Computed values

(RPA+rSE)@PBEsol//r²SCAN+rVV10 predicts that the reaction Cl(surface) + HF(g) → F(surface) + HCl(g) on Si(100)(2×1)-Cl (one Cl atop each dimer atom) with 5.1 F per nm² substituted for Cl (cell area 1.18 nm²) (remark: r2SCAN+rVV10 missed its lab check on metals) has a mean reaction energy (from zero up to this coverage) of -0.25 eV.